Computed values

1. GaRhSr2 in R3m, (11-20) surface, 4.3 Å thick: DFT-r2SCAN E_vac − E_F 2.5 eV
2. Zr2CoGe in Pmc21: DFT-r2SCAN D(E) averaged from about 0.4 eV below to about 0.4 eV above E_F 0.783 states/eV per atom
3. D022 TiAl3 in I4/mmm, Ta substituting for Ti, 1 in 9: DFT-PBEsol unit-cell parameter a 3.814 Å, lattice parameter c 8.565 Å, mean distance between the dopant and its 12 nearest neighbours 2.820 Å, change in cell volume per atom 0.012 %
4. cubic strontium titanate, neutral lithium interstitial, supercell size: 40 atoms: DFT-r2SCAN (remark: doubtful: the cell's symmetry or starting geometry may have kept it from a lower structure) largest atomic shift in the host crystal 0.329 Å
5. ordered In0.25Ga0.75As in Pm: DFT-r2SCAN unit-cell parameter a 6.717 Å, lattice parameter b 4.064 Å, lattice parameter c 7.071 Å
6. TiAl3-type Pd3In in I4/mmm, Sb substituting for Pd (site 2 of 2), 4.17% Sb: r2SCAN+rVV10 (remark: doubtful: the average over energy may be far from the value at the Fermi level itself, and can even change the other way) D(E) averaged from about 0.4 eV below to about 0.4 eV above E_F 0.415 states/eV per atom
7. Ba3Sr in C2/m, (100) surface, 12.2 Å film: r2SCAN+D3(BJ)+SOC (remark: doubtful: it includes the strain energy of another functional's geometry) surface formation energy 0.4 J m⁻²
8. gamma2-Al8Mn5 in R3m, substitutional titanium impurity at the aluminum site (next to 8 Al and 3 Mn), 1 in every 16 substituted: PBEsol+DMFT maximum long-time d-shell magnetic moment in the paramagnetic phase 2.014 Bohr magnetons, largest unscreened (instantaneous) d-shell local moment 2.731 Bohr magnetons
9. AgAlZr, (100) surface slab, around 11 angstroms thick, outermost silver swapped out for zinc: HISS E_vac − E_F 3.5 eV
10. InSbSe in Cm, two-dimensional structure, 2 layers thick: rev-vdW-DF2 cleaving energy 0.3 J m⁻²
11. ordered WSe0.5Te1.5 in P2/m, two-dimensional structure, 4 layers thick: r2SCAN+rVV10 VBM depth below vacuum 4.6 eV
12. C15 TaV2 in Fd-3m: MS1 D(E) averaged from about 0.4 eV below to about 0.4 eV above E_F 1.272 states/eV per atom
13. Ba2CuGe2O7 in P-421m, (100) surface, 4.2 Å film: DFT-HSE06 surface formation energy 0.8 J m⁻²
14. Ti4CrAlN2 in P-6m2, (11-20) surface, 5.9 Å film: DFT (LDA) (remark: doubtful) magnetic moment 0.1 μB per atom
15. C2PSnTa4 in P-6m2: DFT-PBEsol D(E) averaged from about 0.2 eV below to about 0.2 eV above E_F 0.390 states/eV per atom, Hill shear modulus 105.3 GPa, Young's modulus (Voigt–Reuss–Hill average) 271.1 GPa, elastic stiffness c11 331.6 GPa, elastic stiffness c12 115.8 GPa, elastic stiffness c13 174.1 GPa
16. Pd3S2Sb2 in I213, neutral sulfur-site vacancy, 28 atoms per supercell, pure elements as reference: DFT-PBEsol E_form 1.2 eV
17. C2HfSb2Sc3 in P3m1: DFT-PBEsol formation energy from the elements -0.8 eV atom⁻¹
18. SrHfO3 (strontium hafnate) in R-3c, neutral hafnium-on-strontium antisite, supercell size: 40 atoms: GW (G₀W₀@HSE06) calculated largest spacing between adjacent energy levels near the Fermi level 3.307 eV, calculated gap between the highest occupied and lowest unoccupied levels 2.962 eV; vs experiment: undoped SrHfO3 (cubic perovskite, Pm-3m): band gap 6.1 eV
19. Co2Ga4IrNi in R-3m, (11-20) surface, 6.2 Å thick: PET-OMat-S (machine-learned potential) surface formation energy 1.1 J m⁻²
20. C4Nb2TaW in R3m: DFT-PBEsol wavenumber of the lowest-lying optical phonon at the Brillouin zone centre (negative if imaginary) 75.32 cm-1
21. ordered TaSe0.25S2.75 in Pm: rev-vdW-DF2 D(E) averaged from about 0.4 eV below to about 0.4 eV above E_F 0.183 states/eV per atom, energy relative to the composition-weighted average of TaSe3 and TaS3 in their P21/m forms -10.92 meV/atom
22. AsGa3P2 in Cc, (010) surface, 11.7 Å thick: DFT-HSE06 surface formation energy 0.8 J m⁻²
23. Cu3In in P63/mmc: AM05 D(E) averaged from about 0.4 eV below to about 0.4 eV above E_F 0.314 states/eV per atom
24. BaCrO4Sr in P21/m, (100) surface, 11.1 Å thick: DFT-r2SCAN largest single-site spin moment (m_max) 1.558 Bohr magnetons